Calculated properties

monoclinic C5N5S3Cl [P21/c, No. 14]
functional: r2SCAN+rVV10
electrons per atom (filled shells, Cl 3p): 5.0
band centre from the valence band top (filled shells, Cl 3p): -3.68 eV

tetragonal Ir2NiTi [P4/mmm, No. 123]
functional: r2SCAN
absorption of a small sphere in water (400 to 700 nm): 6.2 μm²/μm³
absorption of a small sphere in water (700 to 1350 nm): 3.0 μm²/μm³

orthorhombic Ni2O7S [Pmn21, No. 31]
functional: r2SCAN+U
field gradient Vzz (Ni): -4.55 ×10²¹ V/m²
field gradient's asymmetry (Ni): 0.49
quadrupole coupling size (Ni): 17.8 MHz
highest NQR line (Ni): 9.27 MHz
field gradient Vzz (S): 3.13 ×10²¹ V/m²
field gradient's asymmetry (S): 0.56

hexagonal Ga2Pt4HfY [P-6m2, No. 187]
functional: r2SCAN
reflectance (450 nm): 39 %
reflectance (550 nm): 43 %
reflectance (633 nm): 50 %
reflectance (650 nm): 51 %